First-principles data

When gas-phase DEA to Nb(tBu)F$_{4}$ giving NbF$_{4}$ + tBu⁻ is calculated with r2SCAN-D4//ωB97X-D3(BJ) (remark: not checked against measurements), the 0 K thermochemical threshold energy is 2.19 eV.
When the gas-phase dissociative ionization e⁻ + Nb(SiMe3)F4 → Nb(SiMe3)F3⁺ (rearranged) + F + 2 e⁻ is calculated with r2SCAN-D4//ωB97X-D3(BJ) (remark: not checked against measurements; a ground state's spin is unsure), the 0 K thermochemical threshold energy is 12.68 eV.
We ran CCSD(T)//ωB97X-D3(BJ) on the gas-phase dissociative ionization e⁻ + ZrH(NHMe)3 → Zr(NHMe)3⁺ + H + 2 e⁻ (remark: not checked against measurements) and found that its 0 K thermochemical threshold energy is 8.59 eV.
When the gas-phase dissociative ionization e⁻ + TeMe(NiPr2) → Te(NiPr2) + CH3⁺ + 2 e⁻ is calculated with ωB97M-V//ωB97X-D3(BJ) (remark: not checked against measurements), the 0 K thermochemical threshold energy is 11.79 eV.